Simulation summary

r2SCAN run on non-crystalline In-Ga oxide of metal composition In:Ga = 2:1, O atom (of a hydroxyl; neighbours Ga at 1.98 Å (which has 5 O), Ga at 2.10 Å (5 O), In at 2.14 Å (6 O); H at 1.005 Å; 1.01 Å from the defect) at interstitial H (charge +1; as a hydroxyl; nearest metals Ga at 2.5 Å, Ga at 2.6 Å, In at 2.7 Å, In at 2.8 Å and In at 2.9 Å) (remark: not checked against measurements; a learned potential made the glass; without the cell's charged background, about 0.2 eV higher per unit of positive charge; with the core hole its sign may differ) finished: initial-state O 1s binding energy relative to the average for oxygen in the defect-free film = 0.93 eV, O 1s binding energy shift without final-state effects, relative to the same atom in the absence of the defect = 1.14 eV
r2SCAN run on InGaZnO4 (space group R3m) with 6.25% Ti substitution on the Zn sublattice (7.7×10²⁰ cm⁻³), crystal with Ga and Zn in separate layers, periodic array of neutral dopants, at the undoped r2SCAN lattice, no spin-orbit coupling (remark: not checked against measurements; the Fermi level is uncertain) finished: Fermi level relative to the conduction band minimum = 1.374 eV